RbGaTe2 [I4/mcm] by r²SCAN+rVV10 shifted to the HSE06 gap => RI (long-wavelength limit) 2.55, high-frequency dielectric constant 6.52, real part of the complex refractive index at 589 nm 2.84, optical birefringence (λ → ∞) 0.279, 589 nm birefringence 0.340, direct-transition absorption onset at α = 1 × 10⁴ cm⁻¹ 2.53 eV
Na4La3CeSe8 [R-3m] by r²SCAN+rVV10 shifted to the HSE06 gap => RI (long-wavelength limit) 2.17, high-frequency dielectric constant 4.71, real part of the complex refractive index at 589 nm 2.25, optical birefringence (λ → ∞) 0.103, 589 nm birefringence 0.118, constringence 21